low-cristobalite SiO₂(101) carrying 4.9 single (Q³) SiOH groups per 100 Å², reaction O-SiF3* + H2O → O-SiF2(OH)* + HF (co-reactant's ligand exchange; following O-H* + SiF4 → O-SiF3* + HF; the grafted Si is bonded to one O of the surface), cell area 1.63 nm² by HSE06-D3(BJ)//r2SCAN+rVV10 with a ωB97M-V cluster correction (remark: not checked against measurements) -> ΔE_ads of the pre-reaction complex (negative when bound) -0.74 eV, reaction energy from separated reactants to separated products 0.13 eV, ΔE_rxn from separated reactants to products still adsorbed on the surface -0.50 eV, energy change on desorption of the product molecule (adsorbed → gas) 0.63 eV
Si₀.₅Ge₀.₅(100) with OH-terminated Si and H-terminated Ge on every dimer, on alternate sides of the row, reaction O-H* + Ti(NMe2)4 → O-Ti(NMe2)3* + HNMe2 (first ligand exchange), 1.22 nm² supercell by HSE06-D3(BJ)//r2SCAN+rVV10 (remark: not checked against measurements; one random arrangement of the alloy) -> adsorption energy of the reactant before it reacts (negative values mean binding) -1.00 eV, reaction energy from separated reactants to separated products -1.59 eV, reaction energy to the adsorbed product state, referenced to the separated reactants, before desorption -1.78 eV, energy needed to release the adsorbed product into the gas phase 0.19 eV
β-Si₃N₄(0001) with 6.0 × 10¹⁴ NH₂/cm² and 6.0 × 10¹⁴ NH/cm², etch step (*N)2(*NH)SiF + HF(g) → (*N)2SiF2···*NH2 (HF adding across the Si-N back bond (to *NH); biaxially strained by +4%), cell area 1.62 nm² by HSE06-D3(BJ)//r2SCAN+rVV10 (remark: not checked against measurements) -> ΔE_ads prior to reaction (< 0 when bound) -0.76 eV
otherwise hydrogen-covered silicon (001)-(2×1) surface with SB steps in the rebonded configuration, reaction GeH3Cl(g) → GeH3* + Cl* (dissociative adsorption) at two neighbouring rebonded atoms at a step's foot (bare Si and bare Si), 4.73 nm² supercell by rev-vdW-DF2//r2SCAN+rVV10 (remark: not checked against measurements) -> adsorption energy of the reactant before it reacts (negative values mean binding) -0.64 eV, reaction energy relative to the separated reactants -2.93 eV